* La-Bi-Pb compound LaBi2Pb in P4/mmm, no. 123: r2SCAN+SOC (remark: doubtful: it includes the strain energy of another functional's geometry) energy of mixing from LaPb3 and LaBi3 in the Pm-3m structure -17.25 meV/atom